Task: estimate the DFT-LDA result for Hf3ZrNi6 (Cm) (remark: doubtful: it includes the strain energy of another functional's geometry).
Answer: formation energy -0.44 eV/atom

Q: What does r2SCAN meta-GGA give for calcium ruthenium oxide (CaRu₂O₆) (P3̄1m)?
A: The formation energy is -1.56 eV/atom.

Q: What does GGA-PBEsol give for Cs₂PoCl₂Br₄ (I4/mmm)?
A: The formation energy is -1.36 eV/atom.

Q: What does GGA-PBEsol give for BaGeTe₃ (P1̄)?
A: The formation energy is -0.67 eV/atom.